Simulation summary

Calculations on YGa2Al (space group P4/mmm) with r2SCAN (remark: metallic, and in good metals electrons carry most of the heat) yield a bulk over shear modulus of 1.55, a longitudinal sound speed of 4.99 km/s, a transverse sound speed of 2.94 km/s, a mean sound speed of 3.26 km/s, a Debye temperature of 363 K and a minimum lattice thermal conductivity of 0.85 W/(m K).
Calculations on Au2TlP (space group I-42d) with r²SCAN+rVV10 yield a nearest neighbours (Au–P) of 2.34 Å and a nearest neighbours (Au–Tl) of 2.99 Å.